DFT results

crystal & symmetry & case & theory & remark & result & lab value \\
\hline
Ta2W3MoN6 & P3m1 & +2% biaxial strain in the (11-20) plane & PBE & - & volume per atom 12.5 Å3/atom & - \\
Cd3Hg3Be5ZnS12 & #157 & under biaxial strain of -4.5% in the (0001) plane, other dimensions fixed & r2SCAN & - & electron band mass 0.21 m₀ & - \\
Li2Mn3NbO8 & #12 & - & PET-OMat-S (machine-learned potential) & - & volume per atom 11.5 Å3/atom & - \\
ZrO2 & P42/nmc & - & rigid-ion Morse (force field) & doubtful & Hill shear modulus 161.8 GPa; E_VRH 412.1 GPa; single-crystal elastic constant C11 673.0 GPa; single-crystal elastic constant C12 118.1 GPa; single-crystal elastic constant C44 111.0 GPa; Poisson's ratio from the Hill-averaged bulk and shear moduli 0.273 & Young's modulus 200 GPa (tetragonal (Y-TZP), ceramic, yttria-stabilised), Poisson's ratio 0.31 (298 K, partially stabilised with 3 mol% Y2O3); ZrO2 (monoclinic, P21/c): shear modulus 97 GPa (polycrystal, extrapolated to zero porosity) \\